Computed values

When Pd4Sb4Sc3Ti in P-43m (double counting: fixed, bands: pbesol, kelvin: 600) is calculated with PBEsol+DMFT at 600 K with a fixed double counting, the magnetic ions' share of the states at the poorer edge of the gap by DMFT, taken as 0 if there is no gap or a wide band sets it is 0.00 %. When MgS41Sn18 in P1 (scheme: MBD-FI, parts: layers) is calculated with HSE06+MBD-FI (on r²SCAN+rVV10's structures), the exfoliation energy in HSE06+MBD-FI is 4.9 meV/Å². We ran r²SCAN+U on FeGaO3 in C2/m and found that its gain of a spin spiral over the lowest collinear order is 8.4 meV per magnetic atom, its twist of the spin spiral is 300 ° per nm, its period of the spin spiral is 12 Å and its angle from collinear of the spiral's nearest spins that turn is 88 °. When Bi3ScSn2 in R-3m is calculated with r²SCAN+rVV10, the energy of formation is -0.1 eV/atom. When K2SnI6 in I4/m is calculated with r²SCAN+rVV10, the energy of formation is -1.0 eV/atom. When BNiY in P213 (spin-unpolarized) is calculated with r²SCAN, the density is 6.06 g/cm³, the cohesive energy is 5.47 eV/atom and the states at Fermi level is 0.324 per eV per atom. When Au2BaO2 in I41/amd is calculated with r²SCAN, the bulk modulus is 70 GPa. We ran r²SCAN+rVV10 on InNbO3 in Pca21 and found that its energy of formation is -2.4 eV/atom. We ran HSE on ReN2 in Pa-3 and found that its calculated least direct gap is 1.67 eV. We ran PBEsol+DMFT at 600 K with J = 0.4 eV and a fixed double counting on C2CoV2 in I4/mmm (j: 0.4, double counting: fixed, bands: pbesol, kelvin: 600) and found that its magnetic ions' share of the states at the poorer edge of the gap by DMFT, taken as 0 if there is no gap or a wide band sets it is 0.00 %. We ran r²SCAN on Ti5Fe2AlC5 in P4/mmm and found that its energy of formation is -0.8 eV/atom. We ran r²SCAN on CuGaSi2 in Imm2 and found that its density is 4.41 g/cm³, its energy above competing phases is 195 meV/atom, its cohesive energy is 3.88 eV/atom and its states at Fermi level is 0.14 per eV per atom.